DFT results

crystal & case & theory & remark & result \\
\hline
amorphous indium gallium oxide with an atomic In:Ga ratio of 3:1 & In atom (bonded to 4 O; to 5 O without the defect; 2.32 Å from the defect) at an O vacancy (charge +2; the missing O was bonded to 3 In; nearest metals In at 2.2 Å, In at 2.3 Å, In at 2.3 Å, In at 3.6 Å and In at 3.6 Å) & r2SCAN & not checked against measurements; a learned potential made the glass; without the cell's charged background, about 0.2 eV higher per unit of positive charge; with the core hole its sign may differ & initial-state In 1s binding-energy shift (relative to its element's mean in the defect-free film) 0.13 eV; initial-state In 1s binding-energy shift (relative to the same atom without the defect) 0.45 eV \\
GaAs & ruthenium dopant on a gallium site (RuGa), charge +1, atom: Ga with 4 As at 2.45 to 2.50 Å, 4.0 Å from the defect & r2SCAN ΔSCF & such values missed their lab check, which had only other elements; one k-point can split like atoms by about 0.3 eV & core-level Ga 2p binding-energy shift (relative to the perfect crystal) 0.15 eV; initial-state part of the Ga 2p shift (relative to the perfect crystal) 0.20 eV; final-state (screening) part of the Ga 2p shift (relative to the perfect crystal) -0.05 eV \\